{"formula": "Sn2SiGe", "sg": "Imm2", "xc": "DFT (PBE)", "mean distance from Si to its 4 nearest neighbours [Å]": 2.582}